## tetragonal ordered Ge0.875Si0.125 (P-4m2, no. 115), biaxially strained by -2.4% in the (001) plane
PBEsol results
energy difference ΔE with respect to the unstrained lattice: 11.20 meV/atom
mean in-plane stress σ_∥ (positive = tensile): -3.443 GPa

## trigonal C3 Ge4 Si5 (P3m1, no. 156), +1.6% (0001) biaxial strain, out-of-plane dimension fixed
MACE-MPA-0 (machine-learned potential) results
energy difference ΔE with respect to the unstrained lattice: 4.829 meV/atom
mean in-plane stress σ_∥ (positive = tensile): 2.934 GPa

## Kr (Fm-3m), +3% biaxial strain in the (111) plane, other dimensions held
r2SCAN+D3(BJ) results
energy difference ΔE with respect to the unstrained lattice: 1.763 meV/atom
mean in-plane stress σ_∥ (positive = tensile): 0.181 GPa

## trigonal Hf6 N1 O1 (P-3, no. 147), biaxially strained by -1% in the (0001) plane
PET-MAD-S 1.6 (machine-learned potential) results
energy difference ΔE with respect to the unstrained lattice: 3.250 meV/atom
mean in-plane stress σ_∥ (positive = tensile): -3.096 GPa